* LiAlSn2O6 (space group Pmm2): SevenNet-l3i5 (machine-learned potential) minimum optical phonon frequency ω_min at the Γ point (imaginary modes negative) -276.6 cm^-1
* Sc2InSe4Cl (space group C2/m): DFT (PBEsol) minimum optical phonon frequency ω_min at the Γ point (imaginary modes negative) -64.81 cm^-1
* Mg2LuAu2Ga2 (space group R-3m): PET-OMat-S (machine-learned potential) minimum optical phonon frequency ω_min at the Γ point (imaginary modes negative) 59.93 cm^-1
* PtIrGeSi (space group Pm): SevenNet-0 (machine-learned potential) minimum optical phonon frequency ω_min at the Γ point (imaginary modes negative) 30.73 cm^-1
* CaTl2Bi2 (space group Cmcm): DFT (PBEsol) minimum optical phonon frequency ω_min at the Γ point (imaginary modes negative) 14.89 cm^-1
* SrAuGe2 (space group Cmcm): PET-MAD-S 1.6 (machine-learned potential) minimum optical phonon frequency ω_min at the Γ point (imaginary modes negative) 30.84 cm^-1
* hcp Mg (space group P63/mmc), +2% biaxial strain in the (0001) plane: EAM (force field) minimum optical phonon frequency ω_min at the Γ point (imaginary modes negative) 156.6 cm^-1
* wurtzite ZnS: Stillinger-Weber (force field) minimum optical phonon frequency ω_min at the Γ point (imaginary modes negative) 84.96 cm^-1
* Nb2SSe3 (space group P3m1): GFN1-xTB (tight binding) minimum optical phonon frequency ω_min at the Γ point (imaginary modes negative) -38.19 cm^-1
* LiSiNO (space group Pmmn): MACE-MPA-0 (machine-learned potential) minimum optical phonon frequency ω_min at the Γ point (imaginary modes negative) 217.1 cm^-1
* V7Mn (space group I4/mmm): MACE-MPA-0 (machine-learned potential) minimum optical phonon frequency ω_min at the Γ point (imaginary modes negative) 162.5 cm^-1
* HfSn2S4Se2 (space group C2/m): PET-MAD-S 1.6+D3(BJ) (machine-learned potential) minimum optical phonon frequency ω_min at the Γ point (imaginary modes negative) 41.59 cm^-1